First-principles data

## WMoO6 (P4cc), N substituting for O (next to 1 W), 1 in 24
AM05 results
calculated width of the largest electronic gap close to EF: 0.299 eV
calculated E_LUMO − E_HOMO: 0.000 eV

## InAl2Sb3 (I-4m2), (100) surface, 11.1 Å film
PET-OMat-S (machine-learned potential) results
surface energy: 0.5 J/m2

## BiSbTe3 (#8), ultrathin sheet, 1 layer thick
PBE+D3(BJ) results
formation energy: -0.1 eV/atom

## NbWMo2S8 (#25), Bi on the S site (next to 1 Mo and 2 Nb), 1 out of 16
rev-vdW-DF2 results
substitution energy E_sub: 2.3 eV